First-principles data

- wurtzite Al0.67Sc0.33N(0001) film sandwiched between two Au(001) electrodes under short-circuit boundary conditions, 8 cation planes thick, ordered alloy with zigzag chains of the rarer cation, fcc Au strained to fit the film, abrupt single-domain model: RPBE on r²SCAN+rVV10 geometries (remark: not checked against measurements) out-of-plane electric field in the film (negative if it opposes the polarization) -3.4 MV/cm
- short-circuited CoSi2/o-Hf0.5Zr0.5O2/CoSi2 heterostructure (polar Pca2_1 phase, Si-terminated electrodes, all layers (001)-oriented), 8 cation planes thick, ordered alloy, fluorite-type CoSi2 strained to fit the film, abrupt single-domain model, polarization counted from cubic fluorite, with 1/2 H added for each outermost cation at its top interface, polarized toward the top interface: TASK on r²SCAN+rVV10 geometries (remark: not checked against measurements; the electrode is strained by up to 5.1%) out-of-plane electric field in the film (negative if it opposes the polarization) -3.1 MV/cm
- shorted capacitor with a tetragonal PbTiO3 (001) ferroelectric layer (P4mm) on SrRuO3(001) with SrO termination and under Ag(001), 17 cation planes thick, ending in TiO2, cubic perovskite SrRuO3 and fcc Ag strained to fit the film, abrupt single-domain model, polarized away from the top interface, reached by spontaneous reversal from the opposite polarity: PBEsol on r²SCAN+rVV10 geometries (remark: not checked against measurements; the top electrode is strained by up to 5.0%; sensitive to the k-mesh; carriers spilled into the film in r2SCAN+rVV10, so barriers and fields reflect a pinned band edge, not the interface) out-of-plane electric field in the film (negative if it opposes the polarization) -3.3 MV/cm
- a shorted capacitor of polar (Pca21) Hf0.5Zr0.5O2 (001) between W(110) electrodes, 8 cation planes thick, ordered alloy, bcc W strained to fit the film, abrupt single-domain model, polarization counted from cubic fluorite, with Ti in place of all the outermost cations at its top interface, polarized toward the top interface: TASK on r²SCAN+rVV10 geometries (remark: not checked against measurements) out-of-plane electric field in the film (negative if it opposes the polarization) 3.9 MV/cm
- short-circuited TiN(111)/Hf0.5Zr0.5O2(001)/TiN(111) capacitor with a polar Pca2_1 film and N-terminated electrodes, 8 cation planes thick, ordered alloy, rock-salt TiN strained to fit the film, abrupt single-domain model, polarization counted from cubic fluorite, with 1 O removed for each outermost cation at its top interface, polarized toward the top interface: TASK on r²SCAN+rVV10 geometries (remark: not checked against measurements; an electrode reconstructed) out-of-plane electric field in the film (negative if it opposes the polarization) -5.5 MV/cm
- a shorted capacitor of polar (Pca21) Hf0.5Zr0.5O2 (001) between Mo(110) electrodes, 8 cation planes thick, ordered alloy, at -1% biaxial strain, bcc Mo strained to fit the film, abrupt single-domain model, polarization counted from cubic fluorite: TASK on r²SCAN+rVV10 geometries (remark: not checked against measurements) out-of-plane electric field in the film (negative if it opposes the polarization) 1.0 MV/cm
- (0001)-oriented wurtzite Al0.86Sc0.14N between short-circuited nitrogen-terminated TaN(111) electrodes, 8 cation planes thick, ordered alloy with zigzag chains of the rarer cation, rock-salt TaN strained to fit the film, abrupt single-domain model: r²SCAN+rVV10 (remark: not checked against measurements; an electrode reconstructed) out-of-plane electric field in the film (negative if it opposes the polarization) -0.3 MV/cm
- a shorted capacitor of wurtzite AlN (0001) between Pt(111) electrodes, 8 cation planes thick, fcc Pt strained to fit the film, abrupt single-domain model, with 1/3 N removed for each outermost cation at its top interface, polarized away from the top interface: r²SCAN+rVV10 (remark: not checked against measurements; an electrode reconstructed) out-of-plane electric field in the film (negative if it opposes the polarization) 2.9 MV/cm
- a shorted capacitor of polar (Pca21) Hf0.5Zr0.5O2 (001) between Ir(001) electrodes, 8 cation planes thick, ordered alloy, fcc Ir strained to fit the film, abrupt single-domain model, polarization counted from cubic fluorite: r²SCAN+rVV10 (remark: not checked against measurements; the electrode is strained by up to 7.4%; an electrode reconstructed) out-of-plane electric field in the film (negative if it opposes the polarization) 4.7 MV/cm
- short-circuited Ru(0001)/Pca2_1-HfO2(111)/Ru(0001) heterostructure, 6 cation planes thick, hcp Ru strained to fit the film, abrupt single-domain model, polarization counted from cubic fluorite, with 1/2 N added for each outermost cation at its top interface, polarized away from the top interface: PBEsol on r²SCAN+rVV10 geometries (remark: not checked against measurements) out-of-plane electric field in the film (negative if it opposes the polarization) -1.0 MV/cm
- WZ Al0.86B0.14N(0001) between (0001)-oriented ruthenium plates with no voltage across them, 8 cation planes thick, ordered alloy with zigzag chains of the rarer cation, hcp Ru strained to fit the film, single domain: LDA on r²SCAN+rVV10 geometries (remark: not checked against measurements; an interface reacted) out-of-plane electric field in the film (negative if it opposes the polarization) 3.6 MV/cm
- short-circuited W(110)/Pca2_1-HfO2(001)/W(110) heterostructure, 8 cation planes thick, bcc W strained to fit the film, abrupt single-domain model, polarization counted from cubic fluorite, with 1/2 O added for each outermost cation at its top interface, polarized away from the top interface: PBEsol on r²SCAN+rVV10 geometries (remark: not checked against measurements) out-of-plane electric field in the film (negative if it opposes the polarization) 1.8 MV/cm